At the LDA level, CoFe2Ni (space group Amm2, No. 38) shows a net magnetization of 1.81 μB per atom.
At the PET-OMAD-S (machine-learned potential) level, As3Br2Ca6Cl (space group P31m, No. 157) shows a formation energy from the elements of -1.61 eV per atom.
At the PBE0@PBE level, Mg2SSe (space group P3m1, No. 156) shows a calculated smallest valence-to-conduction band gap at the same k-point of 4.409 eV.
According to LDA, Ga3N2P (space group P3m1) (+1.2% biaxial strain in the (0001) plane) has an electronic DOS in a window of about ±0.4 eV centered on the Fermi energy of 0.045 states/eV per atom.
At the PBEsol0 level, spinel GeNi2O4 (+1.5% biaxial strain in the (001) plane) shows a calculated VBM–CBM gap of 4.27 eV.
At the PBE0 level, BaMnSb2 (space group I4/mmm, No. 139) (at 0.5 GPa) shows a net magnetization of 0.00 μB per atom.
At the PBE0@PBE level, O2Si (space group I41/amd, No. 141) shows a calculated VBM–CBM gap of 8.95 eV. Experiment gives O2Si (phase not stated) a band gap of 9.0 eV (indirect).
According to AM05, NbPbS2 (space group P63/mmc, No. 194) has a formation energy from the elements of -0.97 eV per atom.
According to PBEsol, CdSeSn2Te2 (space group P3m1, No. 156) has an atomic volume of 28.1 A^3/atom.
At the MACE-MPA-0+D3(BJ) (machine-learned potential) level, Al2CdTe4 (space group Fd-3m, No. 227) shows an atomic volume of 28.8 A^3/atom.
According to PBEsol, Al3InO6 (space group Cm, No. 8) (-1.5% biaxial strain in the (100) plane) has a longest center-to-vertex distance in the Al coordination polyhedron of 2.031 Å and an ε⊥ (normal to the (100) plane) of 1.804 %.
According to HSE06@PBE, S8Sn3Zr (space group R-3m, No. 166) has a calculated VBM–CBM gap of 1.51 eV.